Within DFT (r2SCAN), orthorhombic La₄Ni₁₃C₄ (Cmmm) is found to have an electron occupation of the 5d subshell per lanthanum atom of 2.4, a barycentre of the filled part of the La 5d band referenced to the Fermi energy of -2.94 eV, an electron occupation of the 4f subshell per lanthanum atom of 0.3, a barycentre of the filled part of the La 4f band referenced to the Fermi energy of -2.06 eV, an electron occupation of the 3d subshell per nickel atom of 8.8 and a barycentre of the filled part of the Ni 3d band referenced to the Fermi energy of -2.05 eV.
Within DFT (r2SCAN), Sc3Pd4Zn4 (Immm) is found to have an enthalpy of formation of -0.6 eV per atom.
Within r²SCAN+rVV10, monoclinic PdAs₂F₈ (C2/m) is found to have an enthalpy of formation of -2.0 eV per atom.
hexagonal ScCuGe (P6₃mc) was studied in DFT (r2SCAN), where its density of states at the Fermi level equals 0.12 per eV per atom.